Within r2SCAN, the manganese iridium silicide Mn2IrSi [F-43m, #216] is found to have an average atomic basin volume of manganese from Bader analysis of 10.4 Å^3, an average atomic basin volume of iridium from Bader analysis of 19.7 Å^3 and an average atomic basin volume of silicon from Bader analysis of 12.6 Å^3.
the cerium uranium nitride Ce2UN3 [Immm, #71] was studied in r2SCAN, where its atomic volume equals 16 Å³/atom.
BiSb3Te6 [R3m, #160] was studied in r²SCAN+rVV10, where its average atomic basin volume of bismuth from Bader analysis equals 26.9 Å^3, its average atomic basin volume of antimony from Bader analysis equals 25.8 Å^3 and its average atomic basin volume of tellurium from Bader analysis equals 38.3 Å^3.
Within r2SCAN, the copper palladium platinum sulfide CuPdPtS4 [Imma, #74] is found to have an electronic DOS at the Fermi energy of 0.24 per eV per atom.